| Crystal | Symmetry | System | Method | Remark | Result | experiment |
|---|---|---|---|---|---|---|
| Li2Sn2Te3 | R-3m | - | HSE06 | - | calculated band gap 1.01 eV | - |
| Mg11SnAs8 | P-3m1 | - | r2SCAN+rVV10 | - | bulk modulus K 59 GPa | - |
| NaLiYScSeS3(0001) | R3m | - | r2SCAN | - | surface formation energy 0.39 J/m2 | - |
| LiGa2Al4SnAs7 | R3m | - | HSE06 | - | calculated minimum direct energy gap 1.87 eV | - |
| La8Pt3Te5 | R-3m | - | r2SCAN | - | width of the photon-energy range with indefinite permittivity 0.00 eV; chroma 16; color coordinate L* 56; red–green coordinate a* 1; b* -16; smallest eigenvalue of the plasma frequency tensor 1.57 eV | - |
| wolframite-type FeNbO4 | - | - | r2SCAN+U | - | wavenumber of the lowest optical phonon at the Γ point 136 cm-1 | - |
| stannite Cu2CdSnS4(001) | - | - | r2SCAN+rVV10 | - | ionization potential 5.16 eV | - |
| L12 Cu3Au | - | - | r2SCAN | - | root-mean-square band velocity at EF 10.31 10⁵ m/s; a-axis plasma energy ħω_p 7.58 eV; intraband plasma frequency for b-axis polarisation 7.58 eV; ωp (E ∥ c) 7.58 eV | - |
| Lu3Cu3Sb4 | I-43d | temperature: 600, bands: hse06, carriers: holes, doping: 19 | phonons at Γ and the response to a field (r2SCAN+rVV10) | - | relative permittivity εr (static, AMSET input) 32.1; effective polar-optical-phonon (POP) energy 14 meV | - |
| AlIrSe3 | R3m | - | r2SCAN+rVV10 | - | average volume per atom 22.0 Å^3/atom | - |
| Ti4Ta2O13 | C2/c | - | r2SCANh | - | calculated minimum direct energy gap 3.63 eV; D_calc 6.66 g/cc | - |
| KMgPO4·H2O | Pc | - | r2SCAN | - | ΔHf -2.23 eV/atom | - |
| NaInSb4 | C2 | - | r2SCAN+rVV10 | - | ΔHf -0.18 eV/atom | - |
| CaPdO3(011) | Cmcm | - | r2SCAN | - | surface formation energy 1.49 J/m2 | - |
| NaNb2Co2BiSb2 | P3m1 | temperature: 300 | Boltzmann equation in PET-MAD, on a structure that the potential relaxed and DFT didn't | - | average κL at 300 K (MLIP, BTE) 3.12 W m-1 K-1; largest eigenvalue of the κl tensor at 300 K (MLIP + BTE) 4.38 W m-1 K-1; MLIP-BTE phonon thermal conductivity at 300 K, minimised over all directions 0.61 W m-1 K-1; lattice thermal conductivity anisotropy ratio κ_max/κ_min at 300 K (BTE, machine-learned potential) 7.23; isotopically pure mean κL at 300 K (MLIP, BTE) 3.13 W m-1 K-1; average phonon broadening relative to mode frequency at 300 K from the BTE with a machine-learning force field 1.60 % | - |
| HfGeTe | P4/nmm | - | r2SCAN+rVV10 | - | D_calc 9.92 g/cc; ΔE vs. competing phases 14 meV atom⁻¹; cohesive energy (E_coh) 5.18 eV/atom; density of states at the Fermi energy 0.12 per eV per atom | density = 9.88 g/cm³ (tetragonal, X-ray density) |
| Li2NiCuH6 | Fm-3m | spin-orbit: if heavy | r2SCAN with the coupling to phonons | - | Sommerfeld coefficient γ (r2SCAN, SOC-corrected where applicable) 4.78 mJ/(mol K²) | - |
| orthorhombic perovskite YGaO3 | - | - | r2SCAN | - | calculated band gap 4.81 eV | - |
| Ba8CuZnGa2N8 | Pmmm | - | optB86b-vdW | - | magnetic moment per atom 0.00 μB per atom | - |
| BiSbPo | P3m1 | - | r2SCAN+rVV10 | - | ΔHf -0.07 eV/atom | - |
| V2Mn5Co2Al3(110) | I-4m2 | - | r2SCAN | - | surface formation energy 2.12 J/m2 | - |
| LiCuTe | I-4c2 | temperature: 600, bands: hse06, doping: 21 | Boltzmann transport at a constant relaxation time (r2SCAN's bands fitted to HSE06's, with spin-orbit coupling) | - | CRTA Seebeck coefficient α at an n-type doping level of 10²¹ cm⁻³ and 600 K -85 μV K⁻¹; conductivity mass for n-type doping of 10²¹ cm⁻³ at 600 K 0.64 m_0; n-type Fermi surface complexity factor Nv*K* (10²¹ cm⁻³, 600 K) 3.6; n-type PF_max (600 K, τ = 10 fs) 28.7 μW/(cm K²); doping-optimised n-type power factor along the most favourable axis at 600 K for a 10 fs scattering time 29.0 μW/(cm K²); thermoelectric power factor (PF) anisotropy ratio, best/worst axis, with electron doping optimized for the best axis (T = 600 K) 1.0 | - |
| ScPt2Si | Cmcm | - | PBEsol | - | magnetic moment per atom 0.00 μB per atom | - |
| CdGa6As4Se4 | P-42m | - | r2SCAN+rVV10 | - | magnetic moment per atom 0.00 μB per atom | - |
| Ba3GaTe4I(101) | I4/mcm | - | r2SCAN | perhaps lowered by a distortion | surface formation energy 0.31 J/m2 | - |
| InGePS | P6_3mc | - | r2SCAN+rVV10 | - | bulk modulus K 34 GPa | - |
| YScGaSbO7 | Ima2 | - | HSE06 | - | calculated minimum direct energy gap 4.57 eV | - |
| AuAlSiTe4 | I-4 | - | HSE06+D3 | - | calculated band gap 1.35 eV | - |
| NbSbO5 | Imma | - | HSE06 | - | average volume per atom 13.5 Å^3/atom | - |
| Cd3Sn | P6_3/mmc | - | r2SCAN+rVV10 | - | D_calc 8.19 g/cc; cohesive energy (E_coh) 1.75 eV/atom; density of states at the Fermi energy 0.386 per eV per atom | - |
| BeCo2O4 | Fd-3m | temperature: 300 | Boltzmann equation in PET-MAD, on a structure that the potential relaxed and DFT didn't | - | average κL at 300 K (MLIP, BTE) 68.76 W m-1 K-1; largest eigenvalue of the κl tensor at 300 K (MLIP + BTE) 68.76 W m-1 K-1; MLIP-BTE phonon thermal conductivity at 300 K, minimised over all directions 68.76 W m-1 K-1; lattice thermal conductivity anisotropy ratio κ_max/κ_min at 300 K (BTE, machine-learned potential) 1.00; isotopically pure mean κL at 300 K (MLIP, BTE) 68.89 W m-1 K-1; average phonon broadening relative to mode frequency at 300 K from the BTE with a machine-learning force field 0.23 % | - |
| half-Heusler HfNiSn(100) | F-43m | spin polarization neglected | r2SCAN | - | surface formation energy 2.08 J/m2 | - |